According to DFT (LDA), perovskite (CaTiO3)_8 containing 2 Ca-site La and 2 Ti-site Ga (one special quasirandom structure, stress-free) (remark: not checked against measurements; the perovskite cell's tilts and polarity may come from its cation order) has an energy with respect to 0.75 CaTiO3 + 0.25 LaGaO3 in their perovskite phases of 26.3 meV per formula unit.